Calculated properties

Formula; Space group; System; Theory; Remark; Result
amorphous mixed oxide of indium, gallium and zinc in the atomic proportions 3:2:1; -; "O atom (bonded to 1 In and 2 Ga; 3.29 Å from the defect) at interstitial H (charge -1; as a hydroxyl; nearest metals In at 2.6 Å, In at 2.6 Å, Ga at 2.7 Å, In at 2.7 Å and Ga at 3.0 Å)"; LAK on r²SCAN geometries; "such values missed their lab check; a learned potential made the glass; it may ionize in a larger cell; metals trap two of the electrons, and in HSE06 such forms are almost never as stable as charge +1"; ¹⁷O C_Q 4.81 MHz
GaN; -; Ru in an interstitial position (Ru_i), charge +1, spin 1/2, about Cs symmetry, nucleus: N with 4 Ga at 1.90 to 2.07 Å and 1 Ru at 2.33 Å, 2.33 Å from the atom with the most spin; HSE06 hybrid DFT; this charge is never the stable one; p-projected spin magnetization within the atom's PAW sphere 0.046 electrons
uncovered (111) face of In2O3 in its bixbyite form; -; "N atom (bonded to 2 C and Hf, and to In of the surface; one of 2 alike) of intact adsorbed Hf(NMe2)4, coverage 0.56 per nm²"; r²SCAN ΔSCF on r²SCAN+rVV10 geometries; not checked against measurements; "N 1s binding energy shift relative to N bonded to 2 C and one Hf in gas-phase TDMAH 0.75 eV; N 1s core-level shift in the initial-state approximation, referenced to N bonded to 2 C and Hf in gas-phase Hf[N(CH3)2]4 1.95 eV; final-state relaxation part of the N 1s chemical shift relative to N bonded to 2 C and one Hf in an isolated Hf(NMe2)4 molecule -1.20 eV"
Al2O3 on In0.5Ga0.5As(001) (As-term.); -; "As dangling bond (backed by one As, one Ga and one In) with S in place of the As (charge -2; 1.0 Å into the In0.5Ga0.5As from the interface; nearest its centre are S at 0.0 Å, Ga at 2.3 Å and In at 2.5 Å) in a stack"; PBEsol on HSE06 geometries; "atoms' shifts narrowly missed their lab check; one small model of the interface; the alloy is an ordered stand-in; includes a wider rearrangement of the stack"; "initial-state O 1s XPS shift produced by the defect at a single atomic site 4.2 Å from its center -0.45 eV; initial-state As 3d XPS shift produced by the defect at a single atomic site 4.3 Å from its center -0.39 eV; initial-state Al 2p XPS shift produced by the defect at a single atomic site 4.4 Å from its center -0.47 eV; initial-state As 3d XPS shift produced by the defect at a single atomic site 4.5 Å from its center -0.26 eV"
bare Ag(111); -; ordered monolayer of the amine C18H39N (R-NH2 → RNH2*, R = octadecyl), 5.56 molecules per nm², 2 per cell; BEEF-vdW on rev-vdW-DF2 geometries; "this kind of calculation missed its lab check; such changes were mostly too negative; not every molecule is bonded to the surface"; coating-induced work function change -1.77 eV
polar orthorhombic (Pca21) ZrO2 with La on 12.5% of the cation sites and W on 6.25% of the cation sites; -; stress-free, one quasi-random Zr26La4W2O64 cell; DFT-LDA; not checked against measurements; direction-averaged optical permittivity 5.55
second intermediate in the aqueous cleavage of the Si-N bond of Si(NHSiH3)(NH2)2-NH2 (a cluster model of silicon nitride) by HF with H3PO4; -; "3 further explicit waters, etchant at 1 mol/L, its parts already together, associative path; at this point: adduct"; ωB97M-V/SMD//B3LYP-D4; -; "Si-N Wiberg bond order (bond to the leaving group) 0.45; intrinsic atomic orbital partial charge on the central silicon atom 1.74 e; IAO atomic charge on the departing N atom -0.75 e"
Si2CN4; Aea2; vanadium (V, which isn't a vacancy) on Si's site; DD-RSH-CAM; -; "r_min(V–N), charge state q = +1 1.75 Å; off-center distance of the V dopant, charge state +1 0.02 Å; r_min(V–N), charge state q = 0 1.82 Å; off-center distance of the V dopant, charge state 0 0.09 Å; r_min(V–N), charge state q = -1 1.91 Å; off-center distance of the V dopant, charge state -1 0.19 Å"
α-quartz SiO2; P3221; Os on Si's site, charge +2, spin 1, about C2 symmetry, nucleus: Si with 4 O at 1.58 to 1.72 Å, 3.27 Å from the atom with the most spin, mean of 2 alike; r²SCAN on HSE06 geometries; the ground state is unsure; N↑ − N↓ in the atom's Voronoi cell 0.006 electrons
CuAu-I ordered InGaAs2; P-4m2; Au on Ga's site, In and Ga in alternate (001) planes (the real alloy is mostly random), charge 0, atom: Ga with 4 As at 2.43 to 2.49 Å, 4.3 Å from the defect; r2SCAN meta-GGA; -; "net Bader charge on Ga in the ground state 0.67 e; Δq_Bader(Ga) relative to the pristine bulk -0.01 e"
bare tetragonal W2N(001), of the β-Mo2N type; -; ordered monolayer of the thiol C18H38S (R-SH → RS* + ½ H2, R = octadecyl), 5.46 molecules per nm², 1 per cell; optB88-vdW on rev-vdW-DF2 geometries; "not checked against measurements; noisy by about 0.05 eV"; WF of the uncoated surface 4.23 eV
a-Al2O3 (7.2 F/nm²); -; etch step *AlF2 + *O + HF(g) + H2O(g) → *AlF2-F + *O-H + H2O(g), where F is shared with Al (HF splitting its H-F bond over AlF2 and O, with H2O as the proton's relay), at a site with one Al that starts bonded to F at 1.65, F at 1.72, O at 1.79 and O at 1.82 Å, 1.11 nm² cell; rev-vdW-DF2//r²SCAN+rVV10; "not checked against measurements; a better way to the gas may need less; a higher saddle may lie on the way; one patch of a glass that a learned potential made; one site of one small amorphous model; other bonds change too; the barrier may be largely the molecule's release from another site; the molecule first splits at other atoms; the saddle covers only a later part of the step; the surface is metastable, as it has a lower form"; effective barrier (largest energy rise from an earlier to a later state along the pathway, including desorption) 1.51 eV
wurtzite ZnO(10-10) fluorinated to 11.9 F/nm²; -; "C atom (in C2H6In; bonded to 3 H and In; C-In 2.13 Å) of reacted InMe3 (split into C2H6In (on F and O) and CH3 (on Zn)), coverage 0.75 per nm²"; HSE06 ΔSCF on r²SCAN+rVV10 geometries; "not checked against measurements; the surface is metastable, as it has a lower form; other products may be lower"; shift in carbon 1s binding energy from that of carbon bonded to 3 H and In in trimethylindium vapour 0.66 eV
surface-fluorinated monoclinic ZrO2(-111) (F coverage: 18.0 atoms/nm²); -; "reaction Zr* + 4 F* + 4 Htfac(g) → Zr vacancy + Zr(tfac)4(g) + 4 HF(g) (tfac = trifluoroacetylacetonate) at a top Zr atom (originally bonded to 6 F; already out on the surface, 6.4 Å from its lattice site), in a rebuilt form of the surface, 1.33 nm² cell"; r²SCAN+rVV10; "this method missed its lab check on which materials etch; the surface has many rebuilt forms, and lower ones may exist; the surface is metastable, as it has a lower form"; overall ΔE per removed atom 2.25 eV
bare AlN(10-10); -; ordered monolayer of the thiol C12H23F3S (R-SH → RS* + H*, R = 12,12,12-trifluorododecyl, H* on a surface anion); rev-vdW-DF2; this kind of calculation missed its lab check; most favourable monolayer density in terms of energy per molecule (of 2.59, 3.24 and 4.32) 3.24 molecules/nm²
amorphous In-Ga-Zn oxide (In:Ga:Zn = 2:1:3); -; "O atom (bonded to 2 In and 1 Zn; 2.68 Å from the defect) at an O vacancy (charge +2; the missing O was bonded to 3 In and 1 Zn; nearest metals In at 2.1 Å, In at 2.4 Å, In at 2.7 Å, Zn at 2.8 Å and Zn at 3.4 Å)"; r2SCAN meta-GGA; "such values missed their lab check; a learned potential made the glass; includes a lasting rearrangement of the glass"; "¹⁷O C_Q 4.92 MHz; EFG asymmetry parameter η 0.28"
Pca2₁ Hf0.5Zr0.5O2 with 3.12% Zn on cation sites, compensated by vacancies on 1.56% of O sites; -; clamped to the polar phase's (001) plane at +2% biaxial strain, in its own lowest orientation, one quasi-random Zr16Hf15ZnO63 cell; HSE06 on r²SCAN+rVV10 geometries; not checked against measurements; ΔE relative to the polar Pca2_1 film -13.3 meV per formula unit
gaseous GaCl(iPr-amd); -; name: chloro(N,N'-diisopropylacetamidinato)gallium; ωB97M-V//ωB97X-D3(BJ); not checked against measurements; IE_ad 5.86 eV
HF/4H-SiC(11-20) at 14.9 HF nm⁻², from the clean surface; -; 1.07 nm² cell; RPBE//r²SCAN+rVV10; "a rebuilt layer, which a real surface needn't reach; r2SCAN+rVV10 missed its lab check on level shifts"; surface-modification-induced change in vacuum level relative to the electrostatic potential at the slab center 0.49 eV
reaction Si3H8* → SiH3SiH2SiH2* + H* on Si-terminated NbSi2(10-12) precovered with 7.8 CH3O per nm²; -; 1.53 nm² cell; harmonic transition-state theory on optB88-vdW//rev-vdW-DF2; "the same calculation in rev-vdW-DF2 missed its lab check on clean surfaces' barriers; the surface itself rearranges; an adsorbed state may be short-lived; it may split as it lands; the barrier may be too high, as the path starts above the reactants' lowest state; the layer rearranges into a higher form than its reference, and a lower one may exist"; "log10 of the forward rate constant in s⁻¹ at 200 °C -9.2; log10 of the forward rate constant in s⁻¹ at 300 °C -5.7; log10 of the forward rate constant in s⁻¹ at 400 °C -3.3"
transition state for H penetration into the Mo(110) surface; -; the most weakly bound atom of an adsorbed layer of 10.7 H atoms/nm² (6 per cell), with the others left on the surface, between its most stable site up to 2.15 Å deep and that 2.15 to 4.3 Å deep; rev-vdW-DF2; -; "H z-coordinate relative to the top atoms of the clean slab (positive towards vacuum) -2.11 Å; nearest-neighbor H–Mo distance 1.77 Å; shortest distance from this hydrogen atom to another hydrogen atom of the layer 3.63 Å; q_Bader(H) -0.46 e"
the aqueous cleavage of the Si-N bond of SiF3-NHSiH3 (a cluster model of silicon nitride) by HF2⁻; -; 2 further explicit waters, etchant at 1 mol/L, associative path; r²SCAN-D4/SMD//B3LYP-D4; "this method missed its lab check; in ωB97M-V/SMD it lies below a neighboring minimum, so is no barrier from that side"; "ΔG‡(TS2, H transfer) measured from the separated reactants at 25 °C -15.5 kJ/mol; Gibbs energy at 25 °C of the third activated complex (formation of the Si–O bond and transfer of hydrogen) taking the separated reactants as zero -8.5 kJ/mol"
bare (100) surface of ZrN; -; ordered monolayer of the amine C12H27N (R-NH2 → RNH2*, R = dodecyl), 4.77 molecules per nm², 1 per cell; rev-vdW-DF2; not checked against measurements; "energy change per molecule on reaction of the gas with the uncoated surface (negative if energy is released) -1.83 eV; area-normalised energy of reaction between the uncoated substrate and the vapour (negative when exothermic) -8.7 eV/nm²; WF of the uncoated surface 2.73 eV"
amorphous mixed oxide of indium, gallium and zinc in the atomic proportions 10:1:1; -; metal with a share of the trapped electrons at an O vacancy (charge 0); HSE06 on r²SCAN geometries; "such values missed their lab check; a learned potential made the glass; some sites may ionize in a larger cell; some sites aren't minima in HSE06; some sites include a lasting rearrangement of the glass"; "absolute ⁷¹Ga C_Q (mean of 7 sites where that metal is Ga) 14.7 MHz; magnitude of the weakest ⁷¹Ga NMR quadrupolar coupling C_Q among 7 such Ga sites 8.7 MHz; greatest absolute value of e²qQ/h (C_Q) for ⁷¹Ga among 7 such sites occupied by gallium 19.3 MHz; std. dev. (1σ) of abs(C_Q) for ⁷¹Ga over 7 sites where the atom is Ga 4.1 MHz"
excess Pt atom in non-crystalline Si2N2O; -; charge -1, mean over cells' lowest sites; r2SCAN meta-GGA; "this method missed its lab check; a learned potential made the glass"; distance between Pt and the closest atom 2.23 Å
the aqueous cleavage of the Si-O bond of SiF3-OSi(OH)3 (a cluster model of SiO2) by water; -; 4 further explicit waters, in pure water, associative path; PBE0-D3(BJ)/SMD//B3LYP-D4; "this method missed its lab check; the vibrations don't confirm a saddle"; Gibbs free energy of the first transition state (Si-O bond formation) relative to the separated reactants at 25 °C 24.0 kJ/mol
thermal ALD of Ru on Ru(0001) from Ru(chd)(CO)3, then chd; -; doses: 10 Pa for 2 s then 100 Pa for 10 s, with 5 s purges, chd: 1,3-cyclohexadiene; a mean-field microkinetic model on optB88-vdW//rev-vdW-DF2 (worse than guessing on published processes); "this model missed its lab check; the model has no sink for the precursor's carbon, so any that stays limits growth; unlimited, CVD-like growth from an endless supply of gas, with solid C favoured"; "net GPC (Ru, 200 °C) 13 atoms/nm²; net GPC (Ru, 300 °C) 290 atoms/nm²"
baddeleyite-type HfO2; -; Nb–Sr defect pair (Nb_Hf–Sr_Hf), charge 0, spin 1/2, about C1 symmetry, nucleus: Nb with 7 O at 1.83 to 2.27 Å, part of the defect, 3.87 Å from the atom with the most spin; r²SCAN on HSE06 geometries; "not checked against measurements; this charge is never the stable one"; ⁹³Nb quadrupole coupling constant e²Qq/h 83.9 MHz
short-circuited IrAl(001)/Zn0.67Mg0.33O(0001)/IrAl(001) capacitor with a wurtzite film and Ir-terminated electrodes; -; 8 cation planes thick, ordered alloy with zigzag chains of the rarer cation, CsCl-type IrAl strained to fit the film, abrupt single-domain model; PBEsol with a finer k-mesh on r²SCAN+rVV10 geometries; "the same calculation in HSE06 missed its lab check; the electrode is strained by up to 6.2%; a band edge is near the Fermi level in r2SCAN+rVV10, so carriers may spill into the film"; "electron injection barrier at the electrode from which the polarization points away -0.27 eV; electron barrier Φ_e at the interface with positive bound polarization charge 0.47 eV; p-type Schottky barrier with polarisation pointing away from the interface 1.88 eV; hole SBH at the interface on the head side of the polarization vector 1.14 eV"
amorphous mixed oxide of indium, gallium and zinc in the atomic proportions 2:3:1; -; O atom (bonded to 1 In, 3 Ga and 1 Zn at 1.95 to 2.34 Å), defect-free, quenched sample 3; LAK on r²SCAN geometries; "such values missed their lab check; a learned potential made the glass"; ¹⁷O C_Q 2.15 MHz
elementary step Al(C2H5)2I* → Al(C2H5)2* + I* on the Al-terminated (110) surface of γ-TiAl; -; -; harmonic transition-state theory on RPBE//rev-vdW-DF2; "no saddle was found on the path; a reactant or product has no intact minimum; further bonds break past the saddle"; log₁₀ of the surface reaction probability per collision from the gas phase at 300 °C -2.4
β-Si3N4 (0001) with surface densities of 6.0 nm⁻² for NH2 and 6.0 nm⁻² for NH; -; "Zr atom (in a molecule with no bond to the surface; bonded to 4 N) of intact adsorbed Zr(NMe2)4, coverage 0.67 per nm²"; r²SCAN ΔSCF on r²SCAN+rVV10 geometries; "not checked against measurements; less sure for a transition metal in a compound"; "Zr 3d5/2 XPS binding-energy shift relative to Zr bonded to 4 N in gas-phase tetrakis(dimethylamino)zirconium -0.60 eV; initial-state part of the Zr 3d5/2 shift (relative to Zr bonded to 4 N in gaseous Zr(NMe2)4) 0.13 eV; final-state (screening) part of the Zr 3d5/2 shift (relative to Zr bonded to 4 N in gaseous Zr(NMe2)4) -0.73 eV"